Computed values

| Compound | Space group | System | Method | Remark | Result |
|---|---|---|---|---|---|
| CaLaY2Te4 | P2/m | -0.8% uniaxial strain along [001] | DFT-r2SCAN | - | distance from yttrium to the furthest atom in its first coordination sphere 3.128 Å; mean transverse strain ε<sub>trans</sub> 0.286 % |
| alpha-yttrium disilicate | - | - | DFT-r2SCAN | - | distance from yttrium to the furthest atom in its first coordination sphere 2.765 Å |
| SnZnY<sub>2</sub>O<sub>6</sub> | No. 12 | under 5 GPa | DFT-r2SCAN | - | distance from yttrium to the furthest atom in its first coordination sphere 2.302 Å; ΔV/V<sub>0</sub> -3.311 % |
| YHfNO2 | I212121 | - | DFT-HSE06 | - | distance from yttrium to the furthest atom in its first coordination sphere 2.361 Å |
| Y<sub>4</sub>Sb<sub>3</sub>S | No. 25 | - | DFT-r2SCAN | - | distance from yttrium to the furthest atom in its first coordination sphere 3.133 Å |
| IrYGe<sub>2</sub> | No. 63 | under 3 GPa | DFT-r2SCAN | - | distance from yttrium to the furthest atom in its first coordination sphere 3.650 Å; ΔV/V<sub>0</sub> -2.326 % |
| LaY5Sc2O12 | P1 | at 6 GPa | DFT-r2SCAN | - | distance from yttrium to the furthest atom in its first coordination sphere 2.336 Å; ΔV/V<sub>0</sub> -3.648 % |
| BaSrY2O5 | P-1 | +1.5% biaxial strain in the (001) plane | DFT-r2SCAN | - | distance from yttrium to the furthest atom in its first coordination sphere 2.463 Å; strain along the (001) plane normal -1.440 % |
| AgYSSe | No. 4 | under 6 GPa | DFT-HSE06 | - | distance from yttrium to the furthest atom in its first coordination sphere 2.819 Å; ΔV/V<sub>0</sub> -8.011 % |
| TaY<sub>2</sub>N<sub>3</sub>O | No. 71 | - | DFT-HSE06 | - | distance from yttrium to the furthest atom in its first coordination sphere 2.181 Å |
| YGe<sub>3</sub> | No. 63 | (100)-plane biaxial strain: -1% | DFT-r2SCAN | - | distance from yttrium to the furthest atom in its first coordination sphere 3.244 Å; strain along the (100) plane normal 0.730 % |
| Pb2YNbO6 | C2/m | +1.6% biaxial strain in the (001) plane | DFT-HSE06 | - | distance from yttrium to the furthest atom in its first coordination sphere 2.264 Å; strain along the (001) plane normal -1.823 % |
| Y3Ir | Cmcm | at 4 GPa | DFT-r2SCAN | - | distance from yttrium to the furthest atom in its first coordination sphere 2.874 Å; ΔV/V<sub>0</sub> -6.026 % |
| Y2SnTe4 | Cm | at 1.5 GPa | DFT-HSE06 | - | distance from yttrium to the furthest atom in its first coordination sphere 3.135 Å; ΔV/V<sub>0</sub> -4.277 % |
| YCrO3 | Pnma | +0.8% uniaxial strain along [100] | DFT-r2SCAN | not the ground state | distance from yttrium to the furthest atom in its first coordination sphere 2.648 Å; mean transverse strain ε<sub>trans</sub> -0.268 % |
| CuNiY | No. 51 | (100)-plane biaxial strain: -1% | DFT-r2SCAN | - | distance from yttrium to the furthest atom in its first coordination sphere 3.090 Å; strain along the (100) plane normal 1.220 % |